Calculated properties

Compound	Space group	Method	Result
monoclinic Pt<sub>4</sub>Rh<sub>4</sub>Ti	Cm	r²SCAN	elastic constant (C44) 160 GPa; elastic constant (C55) 114 GPa; elastic constant (C66) 152 GPa; elastic constant (C15) 19.1 GPa; elastic constant (C25) 8.4 GPa; elastic constant (C35) -34.1 GPa
triclinic C<sub>12</sub>H<sub>11</sub>N<sub>3</sub>O<sub>2</sub>	P-1	r2SCAN+rVV10	elastic constant (C44) 3.5 GPa; elastic constant (C55) 8.2 GPa; elastic constant (C66) 7.4 GPa; elastic constant (C14) -0.7 GPa; elastic constant (C15) 1.4 GPa; elastic constant (C16) -7.2 GPa
tetragonal CuRh<sub>4</sub>	I4/m	r²SCAN	elastic constant (C11) 391 GPa; elastic constant (C12) 179 GPa; elastic constant (C13) 198 GPa; elastic constant (C33) 369 GPa; elastic constant (C44) 156 GPa; elastic constant (C66) 140 GPa
ZrZn2Al	P4/mmm	r²SCAN	elastic constant (C11) 198 GPa; elastic constant (C12) 68.7 GPa; elastic constant (C13) 66.3 GPa; elastic constant (C33) 188 GPa; elastic constant (C44) 85.5 GPa; elastic constant (C66) 93.4 GPa
rhombohedral SeSi<sub>3</sub>Te<sub>4</sub>Y<sub>8</sub>	R-3m	r2SCAN+rVV10	elastic constant (C11) 126 GPa; elastic constant (C12) 33.7 GPa; elastic constant (C13) 46.7 GPa; elastic constant (C33) 113 GPa; elastic constant (C44) 57.5 GPa; elastic constant (C14) -18.6 GPa
black dioptase (CuO<sub>3</sub>Si)	-	r²SCAN	elastic constant (C11) 148 GPa; elastic constant (C12) 70.9 GPa; elastic constant (C13) 59.4 GPa; elastic constant (C33) 128 GPa; elastic constant (C44) 38.8 GPa; elastic constant (C14) 18.2 GPa
SrLaTa2O3N3	P1	r²SCAN	elastic constant (C24) -2.3 GPa; elastic constant (C25) -1.4 GPa; elastic constant (C26) -17.2 GPa; elastic constant (C34) -2.5 GPa; elastic constant (C35) -3.1 GPa; elastic constant (C36) 13.7 GPa
CaPt2Zn	R-3m	r²SCAN	elastic constant (C11) 229 GPa; elastic constant (C12) 88.4 GPa; elastic constant (C13) 84.1 GPa; elastic constant (C33) 225 GPa; elastic constant (C44) 43.7 GPa; elastic constant (C14) 6.0 GPa
tetragonal NbTa<sub>8</sub>	I4/mmm	r²SCAN	elastic constant (C11) 274 GPa; elastic constant (C12) 164 GPa; elastic constant (C13) 164 GPa; elastic constant (C33) 272 GPa; elastic constant (C44) 68.0 GPa; elastic constant (C66) 69.1 GPa
HfZrNiP	P21/m	r²SCAN	elastic constant (C11) 324 GPa; elastic constant (C12) 108 GPa; elastic constant (C13) 98.6 GPa; elastic constant (C22) 289 GPa; elastic constant (C23) 123 GPa; elastic constant (C33) 256 GPa
tetragonal Mg<sub>8</sub>SrZn<sub>4</sub>	I4/mmm	r²SCAN	elastic constant (C11) 101 GPa; elastic constant (C12) 14.9 GPa; elastic constant (C13) 23.6 GPa; elastic constant (C33) 88.2 GPa; elastic constant (C44) 26.4 GPa; elastic constant (C66) 32.9 GPa
cubic S<sub>3</sub>Tm<sub>2</sub>	Ia-3	r²SCAN	elastic constant (C11) 112 GPa; elastic constant (C12) 54.2 GPa; elastic constant (C44) 33.0 GPa
tetragonal B<sub>2</sub>LaN<sub>3</sub>Ni<sub>2</sub>Y<sub>2</sub>	I4/mmm	r²SCAN	elastic constant (C11) 279 GPa; elastic constant (C12) 143 GPa; elastic constant (C13) 93.4 GPa; elastic constant (C33) 309 GPa; elastic constant (C44) 86.7 GPa; elastic constant (C66) 125 GPa
trigonal LaMgPt<sub>2</sub>Sc<sub>2</sub>	P-3m1	r²SCAN	elastic constant (C11) 124 GPa; elastic constant (C12) 87.7 GPa; elastic constant (C13) 44.7 GPa; elastic constant (C33) 97.2 GPa; elastic constant (C44) 24.9 GPa; elastic constant (C14) -6.4 GPa
triclinic C<sub>6</sub>H<sub>6</sub>LaNO<sub>8</sub>S	P-1	r2SCAN+rVV10	elastic constant (C44) 21.0 GPa; elastic constant (C55) 12.9 GPa; elastic constant (C66) 7.6 GPa; elastic constant (C14) -3.5 GPa; elastic constant (C15) 1.4 GPa; elastic constant (C16) -1.8 GPa
orthorhombic Fe<sub>5</sub>Mn<sub>3</sub>	Cmmm	r²SCAN	elastic constant (C44) 101 GPa; elastic constant (C55) 126 GPa; elastic constant (C66) 29.7 GPa